Computed values

Formula & Space group & Method & Hole effective mass along [010] [m_e] & m$_{h}$* along a [m_e] & m$_{h}$* along c [m_e] \\
\hline
InLaBa$_{2}$Te$_{5}$ & No. 36 & r2SCAN+rVV10 & 0.39 & 1.9 & 2.9 \\